| crystal | space group | case | theory | remark | result |
|---|---|---|---|---|---|
| Ti2V4Co5Ir | Imm2 | - | SOGGA | doubtful: it includes the strain energy of another functional's geometry | enthalpy of formation -0.23 eV/atom |
| TaNbPd | P4/nmm | (100) surface, 6.5 Å film | r²SCAN+SOC | - | surface energy 2.75 J/m2 |
| Cd4Se3Te | Pm | neutral Se vacancy (site 3 of 3), 32-atom supercell, referenced to the pure elements | HSE | doubtful: it includes the strain energy of another functional's geometry | E_f 3.04 eV |
| Cu3Zn | C2/m | neutral Cu vacancy (site 2 of 3), 32-atom cell, Zn-rich | GGA-PBEsol | - | E_f 0.93 eV |
| ZrCr6Ge6 | P6/mmm | neutral C interstitial defect, 39-atom supercell, referenced to the pure elements | r²SCAN | - | E_f 2.60 eV |
| Er2Si2O7 (erbium disilicate) | C2/m | (110) surface plane, slab thickness = 5.3 Å | HSE | - | EA 2.19 eV |
| AgOF | - | (010)-cut slab, ≈10-Å-thick layer, indices in the ordered crystal's lattice basis | HSE | doubtful: the cell's symmetry or starting geometry may have kept it from a lower structure | calculated minimum direct band gap 0.748 eV |
| Rh2PtIn | P4/mmm | Zn substituting for In, 1 in 8 | GAM | - | density of states within about 0.4 eV of the Fermi energy 0.976 states/eV per atom |